DFT results

With DFT-PBE, we obtain for PtNi7Si8 [Cm, No. 8] (-3% axial strain in the [010] direction) a maximum distance from Pt to its first-shell neighbors of 2.771 angstrom and a mean transverse normal strain of 1.360 %.